Task: estimate the HSE result for Bi substituting for Se (site 2 of 2) in RbSe (P31m) (1 in 18) (remark: doubtful: it includes the strain energy of another functional's geometry).
Answer: substitution energy 1.92 eV

Task: estimate the PET-MAD-S 1.6 (machine-learned potential) result for Sn on the In site in In1 Pd2 Sb1 (P-6m2) (1 out of 8).
Answer: substitution energy 0.05 eV

Task: estimate the PET-OMat-S (machine-learned potential) result for Na on the Ni site in CuAu-type NiPt (1 out of 16).
Answer: substitution energy 0.87 eV

Q: What does PET-OMat-S+D3(BJ) (machine-learned potential) give for Ge substituting for In in InPO4 (I41/amd) (1 in 6)?
A: The substitution energy is 2.42 eV.

Q: What does HSE give for Au substituting for Pd (site 1 of 3) in Sr2Pd4ZnP3 (C222) (1 in 12)?
A: The substitution energy is 0.88 eV.

Task: estimate the HSE result for Co substituting for Ni in TiNiP (Pnma) (1 in 8).
Answer: substitution energy 0.45 eV

Task: estimate the r²SCAN result for Au on the Cu site (site 2 of 4) in Cu6 Ga1 Mn1 (Amm2) (1 out of 24).
Answer: substitution energy -0.06 eV

Q: What does r2SCAN+rVV10 give for Zn on the Cu site in Al1 Cu4 Ga1 Sc1 Ti1 (P4/mmm) (1 out of 16)?
A: The substitution energy is 0.27 eV.

Task: estimate the MACE-MPA-0 (machine-learned potential) result for La substituting for Sc (8-fold site) in Sc4IrPt2Zn (R-3m) (1 in 16).
Answer: substitution energy 1.02 eV

Q: What does mBEEF give for Y on the Ca site (site 3 of 5) in Ca11 Sr1 (P4/mmm) (1 out of 22) (remark: doubtful: it includes the strain energy of another functional's geometry)?
A: The substitution energy is 0.43 eV.

Q: What does r²SCAN give for Sc on the Ca site in Ca1 Hf2 N4 Zn1 (Cmcm) (1 out of 4)?
A: The substitution energy is -0.13 eV.

Q: What does GGA-PBEsol give for Ru on the W site in δ-WN (P-6m2) (1 out of 18)?
A: The substitution energy is 0.19 eV.